Calculated properties

1. CdAl2Se4 (Fd-3m): DFT (PBEsol) ΔH_f -0.77 eV atom⁻¹